Calculated properties

Q: What does r2SCAN+rVV10 give for an MFM capacitor at 0 V (ferroelectric: tetragonal P4mm PbTiO<sub>3</sub> (001), both electrodes: Pt (001)) (17 cation planes thick, ending in PbO, fcc Pt strained to fit the film, abrupt single-domain model, with La in place of all the outermost cations at its top interface, polarized away from the top interface, planes counted from the interface that the polarization points away from) (remark: not checked against measurements)?
A: The electronic density of states D(E<sub>F</sub>) in cation layer 7 is 1.8e-05 per eV per cation, the electronic density of states D(E<sub>F</sub>) in cation layer 8 is 4.3e-06 per eV per cation, the electronic density of states D(E<sub>F</sub>) in cation layer 9 is 5.8e-06 per eV per cation, the electronic density of states D(E<sub>F</sub>) in cation layer 10 is 2.7e-06 per eV per cation, the electronic density of states D(E<sub>F</sub>) in cation layer 11 is 3.1e-05 per eV per cation and the electronic density of states D(E<sub>F</sub>) in cation layer 12 is 4.6e-05 per eV per cation.

Q: What does r2SCAN+rVV10 give for a shorted capacitor of wurtzite Al0.67Sc0.33N (0001) between Zr-ended ZrB2(0001) electrodes (8 cation planes thick, ordered alloy with zigzag chains of the rarer cation, AlB2-type ZrB2 strained to fit the film, abrupt single-domain model, planes counted from the interface that the polarization points away from) (remark: not checked against measurements)?
A: The electronic density of states D(E<sub>F</sub>) in cation layer 7 is 0.0090 per eV per cation and the electronic density of states D(E<sub>F</sub>) in cation layer 8 is 0.048 per eV per cation.

Task: estimate the r2SCAN+rVV10 result for a short-circuited TiB<sub>2</sub>(0001)/AlN(0001)/TiB<sub>2</sub>(0001) capacitor with a wurtzite film and B-terminated electrodes (8 cation planes thick, AlB2-type TiB2 strained to fit the film, abrupt single-domain model, planes counted from the interface that the polarization points away from) (remark: not checked against measurements).
Answer: electronic density of states D(E<sub>F</sub>) in cation layer 7 0.00078 per eV per cation and electronic density of states D(E<sub>F</sub>) in cation layer 8 0.0050 per eV per cation

Task: estimate the r2SCAN+rVV10 result for (0001)-oriented wurtzite-type AlN between Co(0001) electrodes at zero bias (8 cation planes thick, hcp Co strained to fit the film, abrupt single-domain model, planes counted from the interface that the polarization points away from) (remark: not checked against measurements; an electrode reconstructed).
Answer: electronic density of states D(E<sub>F</sub>) in cation layer 7 0.0038 per eV per cation and electronic density of states D(E<sub>F</sub>) in cation layer 8 0.017 per eV per cation

Task: estimate the r2SCAN+rVV10 result for (0001)-oriented wurtzite-type Al<sub>0.75</sub>Sc<sub>0.25</sub>N between Co(0001) electrodes at zero bias (8 cation planes thick, ordered alloy with zigzag chains of the rarer cation, hcp Co strained to fit the film, abrupt single-domain model, planes counted from the interface that the polarization points away from) (remark: not checked against measurements; an electrode reconstructed).
Answer: electronic density of states D(E<sub>F</sub>) in cation layer 7 0.0059 per eV per cation and electronic density of states D(E<sub>F</sub>) in cation layer 8 0.027 per eV per cation

Q: What does r2SCAN+rVV10 give for an orthorhombic (Pca2_1) Hf<sub>0.5</sub>Zr<sub>0.5</sub>O<sub>2</sub>(001) ferroelectric capacitor with Rh(110) electrodes at zero bias (8 cation planes thick, ordered alloy, fcc Rh strained to fit the film, abrupt single-domain model, polarization counted from cubic fluorite, polarized from bottom to top, with one O moved from the film's outermost layer into the electrode at the bottom interface, one per 79 Å², neutral cell, planes counted from the interface that the polarization points away from) (remark: not checked against measurements; the moved atom left the layer that it was put in)?
A: The electronic density of states D(E<sub>F</sub>) in cation layer 7 is 0.0055 per eV per cation and the electronic density of states D(E<sub>F</sub>) in cation layer 8 is 0.094 per eV per cation.

Q: What does r2SCAN+rVV10 give for a wurtzite Al<sub>0.67</sub>Sc<sub>0.33</sub>N(0001) capacitor with short-circuited Pt(111) electrodes (8 cation planes thick, ordered alloy with zigzag chains of the rarer cation, fcc Pt strained to fit the film, abrupt single-domain model, with 1/3 N removed for each outermost cation at its top interface, polarized toward the top interface, planes counted from the interface that the polarization points away from) (remark: not checked against measurements)?
A: The electronic density of states D(E<sub>F</sub>) in cation layer 7 is 0.0030 per eV per cation and the electronic density of states D(E<sub>F</sub>) in cation layer 8 is 0.039 per eV per cation.

Task: estimate the r2SCAN+rVV10 result for the NiAl(110)/w-GaN(0001)/NiAl(110) heterostructure under short-circuit boundary conditions (8 cation planes thick, CsCl-type NiAl strained to fit the film, abrupt single-domain model, planes counted from the interface that the polarization points away from) (remark: not checked against measurements).
Answer: electronic density of states D(E<sub>F</sub>) in cation layer 7 0.011 per eV per cation and electronic density of states D(E<sub>F</sub>) in cation layer 8 0.065 per eV per cation

Q: What does r2SCAN+rVV10 give for a wurtzite AlN(0001) capacitor with short-circuited Cu(001) electrodes (8 cation planes thick, fcc Cu strained to fit the film, abrupt single-domain model, planes counted from the interface that the polarization points away from) (remark: not checked against measurements; the electrode is strained by up to 6.4%)?
A: The electronic density of states D(E<sub>F</sub>) in cation layer 7 is 0.0058 per eV per cation and the electronic density of states D(E<sub>F</sub>) in cation layer 8 is 0.028 per eV per cation.

Q: What does r2SCAN+rVV10 give for FE PbZr<sub>0.5</sub>Ti<sub>0.5</sub>O<sub>3</sub> (tetragonal, P4mm, (001) orientation) between the O-terminated (101) faces of two RuO<sub>2</sub> electrodes shorted together (11 cation planes thick, ending in PbO, ordered alloy, rutile RuO2 strained to fit the film, single domain, planes counted from the interface that the polarization points away from) (remark: not checked against measurements; the electrode is strained by up to 5.5%; an interface reacted)?
A: The electronic density of states D(E<sub>F</sub>) in cation layer 7 is 2e-05 per eV per cation, the electronic density of states D(E<sub>F</sub>) in cation layer 8 is 0.00011 per eV per cation, the electronic density of states D(E<sub>F</sub>) in cation layer 9 is 0.00049 per eV per cation, the electronic density of states D(E<sub>F</sub>) in cation layer 10 is 0.0034 per eV per cation and the electronic density of states D(E<sub>F</sub>) in cation layer 11 is 0.033 per eV per cation.

Task: estimate the r2SCAN+rVV10 result for a w-AlN(0001) capacitor with SrO-terminated SrMoO<sub>3</sub>(001) electrodes under short-circuit boundary conditions (8 cation planes thick, cubic perovskite SrMoO3 strained to fit the film, single domain, planes counted from the interface that the polarization points away from) (remark: not checked against measurements; an electrode reconstructed; an interface reacted).
Answer: electronic density of states D(E<sub>F</sub>) in cation layer 7 0.015 per eV per cation and electronic density of states D(E<sub>F</sub>) in cation layer 8 0.14 per eV per cation

Task: estimate the r2SCAN+rVV10 result for a short-circuited Ni(001)/Hf<sub>0.5</sub>Zr<sub>0.5</sub>O<sub>2</sub>(001)/Ni(001) capacitor with the film in the ferroelectric Pca2_1 phase (8 cation planes thick, ordered alloy, fcc Ni strained to fit the film, abrupt single-domain model, polarization counted from cubic fluorite, planes counted from the interface that the polarization points away from) (remark: not checked against measurements).
Answer: electronic density of states D(E<sub>F</sub>) in cation layer 7 0.0042 per eV per cation and electronic density of states D(E<sub>F</sub>) in cation layer 8 0.070 per eV per cation

Q: What does r2SCAN+rVV10 give for a shorted capacitor of polar (Pca21) Hf0.5Zr0.5O2 (001) between Mo(110) electrodes (8 cation planes thick, ordered alloy, bcc Mo strained to fit the film, abrupt single-domain model, polarization counted from cubic fluorite, with Nb in place of all the outermost cations and 1/2 O added for each outermost cation at its top interface, polarized away from the top interface, planes counted from the interface that the polarization points away from) (remark: not checked against measurements)?
A: The electronic density of states D(E<sub>F</sub>) in cation layer 7 is 0.0073 per eV per cation and the electronic density of states D(E<sub>F</sub>) in cation layer 8 is 0.15 per eV per cation.

Q: What does r2SCAN+rVV10 give for a tetragonal PbTiO<sub>3</sub>(001) film (space group P4mm) between two short-circuited SrO-terminated SrRuO<sub>3</sub>(001) electrodes (17 cation planes thick, ending in TiO2, cubic perovskite SrRuO3 strained to fit the film, abrupt single-domain model, with Hf in place of all the outermost cations at its top interface, polarized toward the top interface, planes counted from the interface that the polarization points away from) (remark: not checked against measurements)?
A: The electronic density of states D(E<sub>F</sub>) in cation layer 7 is 6.2e-07 per eV per cation, the electronic density of states D(E<sub>F</sub>) in cation layer 8 is 2.3e-07 per eV per cation, the electronic density of states D(E<sub>F</sub>) in cation layer 9 is 1.3e-07 per eV per cation, the electronic density of states D(E<sub>F</sub>) in cation layer 10 is 2.9e-08 per eV per cation, the electronic density of states D(E<sub>F</sub>) in cation layer 11 is 8.8e-07 per eV per cation and the electronic density of states D(E<sub>F</sub>) in cation layer 12 is 2e-07 per eV per cation.

Q: What does r2SCAN+rVV10 give for an orthorhombic (Pca2_1) Hf<sub>0.5</sub>Zr<sub>0.5</sub>O<sub>2</sub>(001) ferroelectric capacitor with W(110) electrodes at zero bias (8 cation planes thick, ordered alloy, bcc W strained to fit the film, abrupt single-domain model, polarization counted from cubic fluorite, with Ta in place of all the outermost cations and 1/2 O added for each outermost cation at its top interface, polarized toward the top interface, planes counted from the interface that the polarization points away from) (remark: not checked against measurements)?
A: The electronic density of states D(E<sub>F</sub>) in cation layer 7 is 0.015 per eV per cation and the electronic density of states D(E<sub>F</sub>) in cation layer 8 is 0.25 per eV per cation.

Q: What does r2SCAN+rVV10 give for an orthorhombic (Pca2_1) HfO<sub>2</sub>(001) ferroelectric capacitor with Ta-terminated TaC(111) electrodes at zero bias (8 cation planes thick, rock-salt TaC strained to fit the film, abrupt single-domain model, polarization counted from cubic fluorite, planes counted from the interface that the polarization points away from) (remark: not checked against measurements)?
A: The electronic density of states D(E<sub>F</sub>) in cation layer 7 is 0.0093 per eV per cation and the electronic density of states D(E<sub>F</sub>) in cation layer 8 is 0.21 per eV per cation.

Task: estimate the r2SCAN+rVV10 result for a shorted capacitor of polar (Pca21) HfO2 (001) between Zr-ended ZrN(111) electrodes (8 cation planes thick, rock-salt ZrN strained to fit the film, abrupt single-domain model, polarization counted from cubic fluorite, planes counted from the interface that the polarization points away from) (remark: not checked against measurements; the electrode is strained by up to 6.9%).
Answer: electronic density of states D(E<sub>F</sub>) in cation layer 7 0.041 per eV per cation and electronic density of states D(E<sub>F</sub>) in cation layer 8 0.23 per eV per cation

Q: What does r2SCAN+rVV10 give for an orthorhombic (Pca2_1) Hf<sub>0.5</sub>Zr<sub>0.5</sub>O<sub>2</sub>(111) ferroelectric capacitor with Ru(0001) electrodes at zero bias (10 cation planes thick, ordered alloy, hcp Ru strained to fit the film, abrupt single-domain model, polarization counted from cubic fluorite, planes counted from the interface that the polarization points away from) (remark: not checked against measurements)?
A: The electronic density of states D(E<sub>F</sub>) in cation layer 7 is 1.4e-05 per eV per cation, the electronic density of states D(E<sub>F</sub>) in cation layer 8 is 0.00034 per eV per cation, the electronic density of states D(E<sub>F</sub>) in cation layer 9 is 0.0062 per eV per cation and the electronic density of states D(E<sub>F</sub>) in cation layer 10 is 0.12 per eV per cation.

Task: estimate the r2SCAN+rVV10 result for an orthorhombic (Pca2_1) Hf<sub>0.5</sub>Zr<sub>0.5</sub>O<sub>2</sub>(001) ferroelectric capacitor with Ti-terminated TiC(111) electrodes at zero bias (8 cation planes thick, ordered alloy, rock-salt TiC strained to fit the film, abrupt single-domain model, polarization counted from cubic fluorite, planes counted from the interface that the polarization points away from) (remark: not checked against measurements; the film became distorted at an interface).
Answer: electronic density of states D(E<sub>F</sub>) in cation layer 7 0.082 per eV per cation and electronic density of states D(E<sub>F</sub>) in cation layer 8 0.33 per eV per cation

Task: estimate the r2SCAN+rVV10 result for a shorted capacitor of polar (Pca21) Hf0.5Zr0.5O2 (001) between Ti-ended TiN(111) electrodes (8 cation planes thick, ordered alloy, rock-salt TiN strained to fit the film, abrupt single-domain model, polarization counted from cubic fluorite, with 1 O added for each outermost cation at its top interface, polarized toward the top interface, planes counted from the interface that the polarization points away from) (remark: not checked against measurements).
Answer: electronic density of states D(E<sub>F</sub>) in cation layer 7 0.023 per eV per cation and electronic density of states D(E<sub>F</sub>) in cation layer 8 0.11 per eV per cation